Within hybrid DFT (HSE06), Y2SnTe4 [Cm] (at a pressure of 1 GPa) is found to have a calculated smallest direct gap of 1.159 eV and a hole mass (harmonic mean over directions) of 0.691 m_e.
Within GW (G0W0 from r2SCAN), ordered GeSe0.75Te0.25 [Pm] (+0.8% [010] uniaxial strain) is found to have a calculated smallest direct gap of 1.191 eV.